[PBEsol] CaWO4 (P2/c): elastic Debye temperature θ_D = 332.0 K; vs experimental value: CaWO4 (tetragonal, I41/a): Debye temperature 348.1 K (295 K, from elastic constants, Hill average of measured adiabatic single-crystal elastic constants)
[LDA] I3K2Na (#139): elastic Debye temperature θ_D = 149.3 K
[PET-MAD-S 1.6 (machine-learned potential)] CsRbAl2S4 (C2): elastic Debye temperature θ_D = 193.3 K
[PBEsol] Cr3TiW2 (#38): elastic Debye temperature θ_D = 416.2 K
[PET-MAD-S 1.6 (machine-learned potential)] C8CsKN6 (#8): elastic Debye temperature θ_D = 183.3 K
[LDA+U] AuIrO2 (#194): elastic Debye temperature θ_D = 265.7 K
[LDA] Cl4K2Te (#139): elastic Debye temperature θ_D = 197.6 K
[MACE-MPA-0 (machine-learned potential)] Ca2In2La4OS (#139): elastic Debye temperature θ_D = 242.6 K
[PBEsol] GeO10Si3Sr2 (#2): elastic Debye temperature θ_D = 588.4 K
[PBEsol] Ag2SiTe4Zn (#82): elastic Debye temperature θ_D = 190.9 K
[PET-OMAD-S (machine-learned potential)] Al3Ga2P3Sb2 (#44): elastic Debye temperature θ_D = 351.6 K
[PBEsol] Ag3F7Si (#8): elastic Debye temperature θ_D = 184.2 K
[PBEsol] Ge2IrSr (#166): elastic Debye temperature θ_D = 241.0 K
[PBEsol] Al4P2AsSb (R3m): elastic Debye temperature θ_D = 398.4 K
[HSE06] AuCu2Li (#123): elastic Debye temperature θ_D = 264.1 K
[PBEsol] In4PN2Sb (P-4m2): elastic Debye temperature θ_D = 189.9 K
[PET-OMAD-S (machine-learned potential)] S6TeZn7 (#44): elastic Debye temperature θ_D = 319.4 K
[PBEsol] lithium gallium diselenide (#122): elastic Debye temperature θ_D = 235.0 K
[PBEsol] Ba2CuPd (#160): elastic Debye temperature θ_D = 121.1 K
[MACE-MPA-0 (machine-learned potential)] Au4CaPd6Y (#71): elastic Debye temperature θ_D = 244.3 K
[PBEsol] InLaS2 (#166): elastic Debye temperature θ_D = 228.3 K
[PBEsol] Al3CuRu2 (#65): elastic Debye temperature θ_D = 528.0 K
[PBEsol] GeSi3Sn2 (#156): elastic Debye temperature θ_D = 346.0 K
[LDA] B3N2P (#119): elastic Debye temperature θ_D = 1481 K
[PBEsol] CdS2Se3Zn4 (#160): elastic Debye temperature θ_D = 272.0 K
[PBEsol] Au2BaSe4Si (#23): elastic Debye temperature θ_D = 133.4 K
[PET-OMAD-S (machine-learned potential)] monoclinic wolframite scandium orthoniobate: elastic Debye temperature θ_D = 523.5 K
[vdW-DF2] ScNaTe2 (P-3m1): elastic Debye temperature θ_D = 216.7 K
[PBEsol] ScSe2Y (#123): elastic Debye temperature θ_D = 309.6 K
[PBEsol] Cd2Mg3S6Zn (#156): elastic Debye temperature θ_D = 280.8 K
[PET-OMAD-S (machine-learned potential)] In3GaAlSb5 (Imm2): elastic Debye temperature θ_D = 215.0 K
[PBEsol] Nb4MoN5 (Amm2): elastic Debye temperature θ_D = 784.8 K